At the PBEsol level, tetragonal Zn2GeTe4 (I-42m) (+0.75% uniaxial strain along [100]) shows a lowest optical phonon at the zone centre (negative if imaginary) of 53.10 cm⁻¹.
According to HISS, orthorhombic Pb2CdSnS4 (Pmm2) has a computed smallest direct gap of 0.287 eV.
According to PBEsol, orthorhombic Zr3B4 (Immm) has a lowest optical phonon at the zone centre (negative if imaginary) of 190.3 cm⁻¹, an electron-phonon coupling constant λ of 0.290 and an electrons' mean free path at 300 K of 7.996 nm.
At the HSEsol level, trigonal La3As2P (P-3m1) shows a lowest optical phonon at the zone centre (negative if imaginary) of 83.99 cm⁻¹.
At the HSEsol level, trigonal Ga3NPSb (P3m1) shows a bulk modulus of 87 GPa.
At the SevenNet-l3i5 (machine-learned potential) level, hexagonal Ni3Sn (+1.6% biaxial strain in the (10-10) plane, other dimensions held) (remark: without LO-TO splitting) shows a highest zone-center phonon frequency of 235 cm-1.
According to LDA, Cu3Au2Sn (C2/m) (-2% biaxial strain in the (010) plane) (remark: doubtful: it relaxed to a cell whose proportions differ from the given one's by over 8%) has a volume of 14.8 Å³/atom.
According to r2SCAN+SOC, cubic Hg3PtSn8 (Pm-3m) has a formation energy of 0.07 eV/atom.
According to MACE-MPA-0 (machine-learned potential), CrGeF6 (P-1) (on the lattice of CuGeF6) (remark: without LO-TO splitting) has a highest zone-center phonon frequency of 605 cm-1.
According to sX-LDA, hexagonal Y2O3 (P-3m1) (+5.4% shear strain between [0001] and [11-20]) has a computed band gap of 5.47 eV. As measured, unstrained Y2O3 (cubic, Ia-3) has a band gap of 5.6 eV.
At the HSE12s level, orthorhombic Hf3CN2 (Immm) shows a density of states within about 0.2 eV of the Fermi level of 0.209 states/eV per atom.
At the r2SCAN+rVV10 level, Ti3S2Se3Te (P3m1) shows a volume of 21.9 Å³/atom.